When La3BiO6 in C2/c, No. 15 is calculated with HSE, the magnetic moment per atom is 0.0 μB per atom.
We ran r²SCAN on Cu5Zn4Te3O18 in C2/c, No. 15 (remark: the magnetic order is undecided) and found that its magnetic moment per atom is 0.0 μB per atom.
When CeAuAl3 in I4mm, No. 107 is calculated with r²SCAN (remark: the magnetic order is undecided), the magnetic moment per atom is 0.0 μB per atom.